Simulation summary

| formula | system | method | remark | result |
|---|---|---|---|---|
| a-Si₃N₄ with 4.3 NH₂/nm² and 4.3 NH/nm² | reaction [C5H7O2]* + HfCp2Me2 → Me* + [C5H7O2]Hf(C5H5)2Me (HfCp2Me2 = bis(cyclopentadienyl)dimethylhafnium) at a full inhibitor layer of acetylacetone (enol) (bound by Hacac + NH2* → C5H7O2* + NH3; 3.4 per nm²), less one molecule per cell,, 1.16 nm² cell, gas at 10 Pa | transition-state theory on optB88-vdW//r2SCAN+rVV10 | not checked against measurements; from a constrained structure, not a true saddle; its edge-sharing tetrahedra may be unusually reactive; one patch of a glass that a learned potential made; the final products' energy is unknown; the slab has a lower form; with estimated vibrations | log10 of the net rate per site in s⁻¹ at 150 °C, for this reaction in the absence of competing ones -43.3; log10 of the net rate per site in s⁻¹ at 250 °C, for this reaction in the absence of competing ones -35.6; log10 of the net rate per site in s⁻¹ at 350 °C, for this reaction in the absence of competing ones -30.4 |
| a-InGaO (In:Ga = 2:1) | In atom (with a share of the trapped electrons; neighbours O at 2.05, 2.25 and 2.35 Å; H at 2.23 Å; nearest metal In at 2.91 Å; 1.71 Å from the defect) at an O vacancy holding one H (charge -1; as H on metal; the missing O was bonded to 3 In and 1 Ga; nearest metals In at 1.7 Å, Ga at 2.2 Å, In at 2.2 Å, Ga at 2.5 Å and Ga at 3.5 Å) | r²SCAN | not checked against measurements; a learned potential made the glass; metals trap two of the electrons, and in HSE06 such forms are almost never as stable as charge +1; without the cell's charged background, about 0.2 eV higher per unit of positive charge; with the core hole its sign may differ | initial-state In 1s binding energy relative to the average for indium in the defect-free film 0.55 eV; In 1s binding energy shift without final-state effects, relative to the same atom in the absence of the defect 0.81 eV |